We ran r2SCAN on the (011) surface of MgBeSiO4 in Pnma and found that its surface energy is 1.60 J/m².
We ran r2SCAN on the (211) surface of CaAu5 in F-43m and found that its surface energy is 0.92 J/m².
We ran r2SCAN on the (041) surface of RbAg2Au3 in Cmmm and found that its surface energy is 0.66 J/m².
When the (001) surface of MgPtO3 in C2/m is calculated with r2SCAN (remark: may be polar), the surface energy is 3.18 J/m².
We ran r2SCAN+rVV10 on the (10-15) surface of TiNiSb in P63mc (no spin) and found that its surface energy is 1.58 J/m².
We ran r2SCAN on the (511) surface of Be7SiN6 in C222 (remark: may be polar) and found that its surface energy is 1.93 J/m².
When the (111) surface of CdAs2 in Pna21 is calculated with r2SCAN (remark: may be polar), the surface energy is 0.53 J/m².
When the (10-14) surface of Rh2H3 in R-3c is calculated with r2SCAN, the surface energy is 1.03 J/m².
Measurements on ZnTe (F-43m) find a surface energy of 0.56 J/m² ((110) face, fracture energy, fracture experiments). When the (331) surface of ZnTe in F-43m is calculated with r2SCAN+rVV10 (remark: may be polar), the surface energy is 0.60 J/m².
When the (010) surface of Sn3WO6 in P-1 is calculated with r2SCAN, the surface energy is 0.12 J/m².
When the (0001) surface of Sn3TeS5 in P31m is calculated with r2SCAN+rVV10, the surface energy is 0.14 J/m².
We ran r2SCAN+rVV10 on the (11-20) surface of 3R-MoTe2 in R3m and found that its surface energy is 0.87 J/m².
When the (010) surface of SbOF in P21/c is calculated with r2SCAN+rVV10, the surface energy is 0.34 J/m².
We ran r2SCAN on the (110) surface of ScSnTe in P4/nmm and found that its surface energy is 0.57 J/m².
We ran r2SCAN on the (212) surface of V2MoSi in P42/mmc and found that its surface energy is 2.91 J/m².
When the (121) surface of Cd2SnSiAs4 in I-4 is calculated with r2SCAN+rVV10, the surface energy is 0.82 J/m².
We ran r2SCAN on the (11-20) surface of GaF3 in R-3c and found that its surface energy is 0.86 J/m².
We ran r2SCAN on the (010) surface of Zn3Be2S5 in Cm and found that its surface energy is 0.54 J/m².
We ran r2SCAN on the (100) surface of Co5CdIn10 in Pm and found that its surface energy is 0.77 J/m².
We ran r2SCAN on the (100) surface of GaSnSbO6 in P42nm and found that its surface energy is 1.42 J/m².
We ran r2SCAN on the (10-10) surface of Ta2IrAl3 in P63/mmc and found that its surface energy is 2.02 J/m².
We ran r2SCAN on the (210) surface of GeSi7C8 in P-4m2 and found that its surface energy is 3.46 J/m².
When the (10-11) surface of Cs2LiAs7 in R3m is calculated with r2SCAN+rVV10 (remark: may be polar), the surface energy is 0.26 J/m².
When the (001) surface of Rb2BrCl5 in P21/m is calculated with r2SCAN+rVV10, the surface energy is 0.22 J/m².
When the (110) surface of ScNbO4 in Pnc2 is calculated with r2SCAN, the surface energy is 1.37 J/m².
We ran r2SCAN on the (11-20) surface of IrBO3 in P63/m and found that its surface energy is 1.57 J/m².
When the (10-10) surface of Rb2W3O9(TeO3) in P31c is calculated with r2SCAN, the surface energy is 0.44 J/m².
When the (20-1) surface of Sc5SiTe5 in C2/m is calculated with r2SCAN+rVV10, the surface energy is 0.66 J/m².
We ran r2SCAN on the (210) surface of HfSnS3 in P21/c and found that its surface energy is 0.23 J/m².
We ran r2SCAN on the (10-1) surface of imiterite (Ag2HgS2) and found that its surface energy is 0.32 J/m².
When the (11-26) surface of CaAl3 in R-3m is calculated with r2SCAN, the surface energy is 0.88 J/m².
When the (110) surface of Ge3N4 in Pmn21 is calculated with r2SCAN, the surface energy is 1.35 J/m².